First-principles data

hybrid DFT (HSE06) predicts that the Vac$_\text{N}$-Be$_\text{B}$ complex in cubic BN (charge +1, spin 1/2, about C3v symmetry, nucleus: B with 4 N at 1.55 to 1.57 Å, 2.57 Å from the atom with the most spin, mean of 3 alike, the higher in isotropic coupling's size of 2 such) (remark: in a test radical the isotropic part was over 25% off the all-electron value) has a principal ¹¹B hyperfine value (smallest in size) of 2.55 MHz, a principal ¹¹B hyperfine value (middle in size) of 2.56 MHz, a principal ¹¹B hyperfine value (largest in size) of 4.75 MHz and a core-polarization part of the isotropic ¹¹B hyperfine coupling of -0.18 MHz.